{"formula": "Zr3Ge3N8", "sg": "R3, No. 146", "case": "neutral missing Ge atom, 28 atoms/cell", "xc": "PBE", "net spin magnetic moment per cell [Bohr magnetons]": 2, "maximum local spin moment [Bohr magnetons]": 0.179}
{"formula": "zinc-blende aluminium arsenide", "case": "neutral missing As atom, 32 atoms/cell", "xc": "PBE+D3(BJ)", "remark": "doubtful", "net spin magnetic moment per cell [Bohr magnetons]": 0.342, "maximum local spin moment [Bohr magnetons]": 0.017}